Calculated properties

* gas-phase ligand exchange Co(acac)2 + Si2H6 → CoH(acac) + CH3C(O)CHC(CH3)OSiH2SiH3, acac: acetylacetonate: ωB97X-D3(BJ) activation entropy at 298 K and 1 bar (from separated reactants, quartet path) -166.8 J/(mol K), zero-point contribution to the activation enthalpy (from separated reactants, quartet path) 5.9 kJ/mol
* ordered Hf₀.₅Zr₀.₅O₂ (space group Pc, No. 7), substitutional W impurity at the Hf site (W_Hf), polar orthorhombic phase, Hf and Zr in alternate (001) planes, charge -2, spin 1, about C1 symmetry, nucleus: O with 2 Zr at 1.99 to 2.10 Å and 1 W at 2.07 Å, 2.07 Å from the atom with the most spin: r2SCAN on HSE06 geometries (remark: this charge is never the stable one) net spin on the atom (in its Voronoi cell) 0.087 electrons
* Ge(100) (2×1) dimer surface, one OH and one H per dimer, OH on the same-side atom of successive dimers, reaction O-H* + InMe3 → O-InMe2* + CH4 (first ligand exchange), surface cell area 1.28 nm²: transition-state theory on HSE06-D3(BJ)//r2SCAN+rVV10 (remark: r2SCAN+rVV10 missed its lab check on barriers) log10 of the rate constant of crossing the barrier in s⁻¹ (from the adsorbed state, 300 °C) 6.5, log10 of the rate constant of crossing the barrier in s⁻¹ (from the adsorbed state, 400 °C) 7.5
* 2H-molybdenum disulfide (space group P6₃/mmc, No. 194), substitutional Ga impurity at the Mo site (Ga_Mo): HSE06 hybrid DFT (remark: a lower state may be missing; not checked against measurements) transition level below conduction band (-1/-2) 0.44 eV
* wurtzite GaN (space group P63mc), In on Ga's site next to Mn on Ga's site, charge +2, spin 1, about C1 symmetry, nucleus: Ga with 4 N at 1.92 to 2.05 Å, 3.19 Å from the atom with the most spin: HSE06 hybrid DFT (remark: the isotropic part lacks core polarization) principal ⁶⁹Ga hyperfine value (smallest in size) 23.9 MHz, principal ⁶⁹Ga hyperfine value (middle in size) 24.0 MHz, principal ⁶⁹Ga hyperfine value (largest in size) 29.8 MHz
* gaseous Mo(vinyl)F5, name: pentafluoro(vinyl)molybdenum: G0W0@ωB97X-D3(BJ)//ωB97X-D3(BJ) (remark: not checked against measurements) binding energy of occupied level 1 (counted from the highest, with levels of like energy grouped) 11.4 eV, binding energy of occupied level 2 (counted from the highest, with levels of like energy grouped) 12.0 eV, binding energy of occupied level 3 (counted from the highest, with levels of like energy grouped) 14.3 eV, binding energy of occupied level 4 (counted from the highest, with levels of like energy grouped) 14.6 eV, binding energy of occupied level 5 (counted from the highest, with levels of like energy grouped) 14.7 eV, binding energy of occupied level 6 (counted from the highest, with levels of like energy grouped) 15.2 eV
* β-Si₃N₄(0001) covered with NH₂ (6.0 nm⁻²) and NH (6.0 nm⁻²), band of the Si-N stretch of NH2 bonded to Si (2 modes per cell) at the reacting site before the step N-H* + SiH3(NiPr2) → N-SiH3* + HNiPr2, 1.5 nm² supercell: rev-vdW-DF2 mean length of the stretching bonds 1.741 Å
* adsorbate-free β-Ga₂O₃(010), surface Ga atom (bonded to H and 3 O; 0.1 Å above the adsorbate-free surface's top heavy atom) beside reacted SiH4 (split into SiH3 (on O) and H (on Ga)), at a coverage of 0.73/nm²: PBEsol ΔSCF on r2SCAN+rVV10 geometries (remark: its lab check passed, but had no case like this; the surface is metastable, as it has a lower form; other products may be lower) core-level Ga 2p3/2 binding-energy shift (relative to the substrate's own line) 0.10 eV
* Br-adsorbed Ru(101̄0) (θ = 8.7 Br/nm², initially adsorbate-free surface), surface unit cell of 0.92 nm²: RPBE//r2SCAN+rVV10 (remark: r2SCAN+rVV10 missed its lab check on level shifts; r2SCAN+rVV10's magnetism here may be an artefact) work function 4.26 eV, change in work function from the unmodified surface -0.31 eV
* hydroxyl-covered m-HfO₂(1̄11) with terminal OH at 2.3/nm², bridging OH at 2.3/nm² and H₂O at 2.3/nm², surface O atom (bonded to H and Hf, and to Zn of the adsorbate; 0.2 Å below the adsorbate-free surface's top heavy atom) beside the adsorbed product of the step O-H* + ZnEt2 → O-ZnEt* + C2H6, at a coverage of 0.76/nm²: r2SCAN ΔSCF on r2SCAN+rVV10 geometries (remark: its lab check passed, but had no case like this; the product may have lower forms) core-level O 1s binding energy (from the vacuum level of the adsorbate-free surface, calibrated to one measured line) 536.32 eV, core-level O 1s binding-energy shift (relative to the substrate's own line) 1.58 eV, initial-state part of the O 1s shift (relative to the substrate's own line) 0.58 eV, final-state (screening) part of the O 1s shift (relative to the substrate's own line) 1.00 eV
* hexagonal TaN (tantalum nitride) (space group P6̄2m, No. 189), diffusion of interstitial F, kick-out of N by F, fastest direction, nearly isotropic, 1 bar F₂, dilute limit, no compound formation: r2SCAN + harmonic transition-state theory (remark: not checked against measurements; a lower path may have been missed; beyond the dilute limit, so only a formal value) log10 of the permeability in atoms/(m s) (100 °C) -27.9, log10 of the permeability in atoms/(m s) (400 °C) -7.3, log10 of the permeability in atoms/(m s) (800 °C) 2.2
* a-GaZnO (Ga:Zn = 1:5), Ga atom (bonded to 5 O; to 4 O without the defect; 3.82 Å from the defect) at an O vacancy (charge +2; the missing O was bonded to 1 Ga and 3 Zn; nearest metals Ga at 2.0 Å, Zn at 2.1 Å, Zn at 2.6 Å, Zn at 2.7 Å and Ga at 3.2 Å): r2SCAN meta-GGA (remark: not checked against measurements; a learned potential made the glass; without the cell's charged background, about 0.2 eV higher per unit of positive charge; with the core hole its sign may differ) initial-state Ga 1s binding-energy shift (relative to its element's mean in the defect-free film) 0.26 eV, initial-state Ga 1s binding-energy shift (relative to the same atom without the defect) 0.17 eV
* amorphous SiO2 with 4.1 OH per nm², band of the N-C stretch of CH3 bonded to N (mixed with the C-C stretch of CH3 bonded to C; one mode per cell) at the reacting site after the step (O)2Hf(NEtMe)2* + H2O → (O)2Hf(NEtMe)(OH)* + HNEtMe (earlier: Hf(NEtMe)4 binds at O-H and loses NEtMe as HNEtMe, then the grafted group loses NEtMe as HNEtMe to another O-H), 1.5 nm² cell: r2SCAN+rVV10 (remark: one small patch, and a learned potential made the glass; the product may have lower forms) mean length of the stretching bonds 1.456 Å, Cartesian force constant between the bond's two atoms (along the bond) 19.5 eV/Å², share of the named motion in the band 28 %
* hydroxylated α-Al₂O₃ (0001) with a bridging OH density of 15.3 nm⁻², reaction O-H* + Ti(C5Me5)(OMe)3 → O-Ti(C5Me5)(OMe)2* + MeOH (first ligand exchange), 1.37 nm² surface cell: r2SCAN+rVV10 (remark: other bonds change too) highest occupied level of the slab (after the step, with any gaseous product gone, relative to vacuum) -4.90 eV, lowest unoccupied level of the slab (after the step, with any gaseous product gone, relative to vacuum) -1.63 eV, change in the cell's outward dipole (after the step, with any gaseous product gone, from the surface before the step) 0.19 e Å
* GeS₂ in non-crystalline form, reaction Ge-S + H2S → Ge-SH + H-S of one molecule with one Ge-S bond, one site chosen for a low-lying TS, d(Ge–S) = 2.15 Å, ∠Ge–S–Ge = 105°, 3 S on the attacked Ge, 2 Ge on the leaving S: r2SCAN+rVV10 (remark: this method missed its lab check on reaction energies; a learned potential made the glass; the attacked bond doesn't fully break) free energy of reaction (each gas at 1 bar, 25 °C) -0.40 eV, free energy of reaction (each gas at 1 bar, 400 °C) 0.22 eV, free energy of reaction (each gas at 1 bar, 900 °C) 1.00 eV
* the aqueous cleavage of the Si-O bond of Si(OH)2-O in the ring Si(OH)2O(SiH2O)3 (a cluster model of SiO2) by HF with H3PO4, 3 further explicit waters, etchant at 1 mol/L, its parts already together, associative path: LC-ωPBE-D3(BJ)/SMD//B3LYP-D4 (remark: this method missed its lab check) Gibbs energy barrier at 25 °C (largest rise from the reactants or any minimum reached first) 58.0 kJ/mol, log10 of the Eyring rate per bond in s⁻¹ (25 °C, 1 mol/L of preassociated etchant) 2.6
* anatase TiO₂ (I41/amd) with a 0.781% H fraction on the O sublattice (4.6×10²⁰ cm⁻³), periodically repeated neutral dopants, lattice constants fixed at the undoped r2SCAN values, no SOC: TASK on r2SCAN geometries (remark: not checked against measurements) Fermi level above the conduction band edge (undoped host with as many electrons in jellium) 0.201 eV
* amorphous InGaZnO4 with 6.9 OH per nm², band of the Si-H stretch of SiH2 bonded to N and O (the lower in wavenumber of 2 such; one mode per cell) at the reacting site before the step O-H* + O-SiH2(NEt2)* → (O)2SiH2* + HNEt2 (earlier: SiH2(NEt2)2 binds at O-H and loses NEt2 as HNEt2), 1.2 nm² cell: r2SCAN+rVV10 (remark: not checked against measurements; one small patch, and a learned potential made the glass) infrared intensity (per cell, field normal to the surface) 47 km/mol
* amorphous InGaZnO_x (In/Ga/Zn molar ratio 10/1/1), In atom (bonded to 6 O; 3.84 Å from the defect) at interstitial H (charge +1; as a hydroxyl; nearest metals In at 2.6 Å, Ga at 2.7 Å, In at 2.7 Å, In at 3.3 Å and In at 3.4 Å): HSE06 on r2SCAN geometries (remark: such values missed their lab check, which had only other elements; a learned potential made the glass; includes a lasting rearrangement of the glass) quadrupole coupling C_Q of ¹¹⁵In -217 MHz
* product complex in the Ta(CH₃O)₄(SiH₃) + CH₃OH silylation channel of the gas-phase Ta(CH₃O)₅ + SiH₄ reaction, spin multiplicity 1: PW6B95-D3(BJ)//ωB97X-D3(BJ) (remark: not checked against measurements) enthalpy at 298 K relative to the separated reactants 73.6 kJ/mol
* cubic zinc selenide, substitutional Ge impurity at the Zn site (Ge_Zn), charge +2, atom: Zn with 4 Se at 2.42 to 2.57 Å, 4.1 Å from the defect: r2SCAN meta-GGA Bader charge of Zn (ground state) 0.81 e, change in the Bader charge of Zn (from the perfect crystal) 0.00 e
* TaBr* → Ta* + Br* elementary step on the (110) facet of Al₃Ta (Al termination, 2.9 I/nm² precoverage), 1.4 nm² surface supercell: harmonic transition-state theory on optB88-vdW//rev-vdW-DF2 (remark: the same calculation in rev-vdW-DF2 missed its lab check on clean surfaces' barriers; an adsorbed state may be short-lived) log10 of the forward rate constant in s⁻¹ (200 °C) 8.8, log10 of the forward rate constant in s⁻¹ (300 °C) 9.5, log10 of the forward rate constant in s⁻¹ (400 °C) 10.0, log10 of the backward rate constant in s⁻¹ (300 °C, per site at unit coverages) 10.3
* Al₂O₃/GaN(0001) interface, O vacancy with added 2 F (charge 0; 0.7 Å into the amorphous Al2O3 from the interface at the Ga face (0001) of GaN; nearest its centre are F at 0.9 Å, F at 1.4 Å and Ga at 1.8 Å) in a stack: PBEsol on HSE06 geometries (remark: atoms' shifts narrowly missed their lab check; one small model of the interface; the glass has partly ordered) initial-state N 1s binding-energy shift caused by the defect (one atom 4.0 Å from the defect's centre) -0.08 eV
* W (space group Pm-3n), Ni on W's site, the lowest of the inequivalent sites: PBEsol on r2SCAN geometries (remark: not checked against measurements) solution energy (against bulk Ni) 0.47 eV